Computed values

According to HSE06, CaMnO2 (Pmmn) has a calculated band gap of 3.8 eV.
At the HSE06 level, SrHfS<sub>3</sub> (Pmc2<sub>1</sub>) shows a calculated band gap of 1.7 eV.
At the HSE06 level, Ag<sub>3</sub>IrBr<sub>2</sub>F<sub>6</sub> (C2/m) shows a calculated band gap of 0.4 eV.
At the HSE06 level, RbPb(CO<sub>3</sub>)<sub>2</sub> (C2/c) shows a calculated band gap of 0.0 eV.
According to HSE06, Sr<sub>6</sub>Ge<sub>2</sub>NF (Fm-3m) has a calculated band gap of 0.4 eV.
According to HSE06, Ni(NO<sub>3</sub>)<sub>2</sub>·2H<sub>2</sub>O (P2<sub>1</sub>/c) has a calculated band gap of 5.0 eV.
According to r2SCAN, Sc<sub>3</sub>RhGa<sub>5</sub> (P-62m) has a calculated band gap of 0.0 eV.
According to HSE06, BiBr<sub>2</sub>F (Immm) has a calculated band gap of 3.5 eV.
According to HSE06, HfHTeCl (R3m) has a calculated band gap of 2.3 eV.
At the HSE06 level, Ce<sub>3</sub>CoAlS<sub>7</sub> (P6<sub>3</sub>) shows a calculated band gap of 1.8 eV.
According to r2SCAN, KCmMo<sub>2</sub>O<sub>8</sub> (I-4) has a calculated band gap of 3.5 eV.
At the HSE06 level, Cu<sub>2</sub>SbBr<sub>6</sub> (C2/m) shows a calculated band gap of 0.0 eV.